Formula, Space group, Method, Bulk modulus K [GPa]
KNd3Te4, "P63/mmc, No. 194", r2SCAN+rVV10, 42
HfZrC, C2/m, DFT (r2SCAN), 130
In2AlP3, "I-4m2, No. 119", r2SCAN+rVV10, 77
Lu4IrCd, "F-43m, No. 216", DFT (r2SCAN), 71
Sr2Ti6O13, "C2/m, No. 12", r2SCAN+U, 134
Ruddlesden-Popper Sr2TiO4, I4/mmm, r2SCAN+rVV10, 144
KLiTe, P4/nmm, DFT (r2SCAN), 21
Ca3N, "P-3m1, No. 164", r2SCAN+rVV10, 33
Bi4O5I2, P21/c, r2SCAN+rVV10, 31
YSc(BO3)2, R-3, r2SCAN+rVV10, 165
AgZn2BO4, "I-42m, No. 121", DFT (r2SCAN), 165
Bi2Ta3S6, P63/mcm, DFT (r2SCAN), 76